Computed values

r2SCAN gives tetragonal La₄GaSnGe₄ [P4/m, No. 83] a formation energy of -0.85 eV per atom.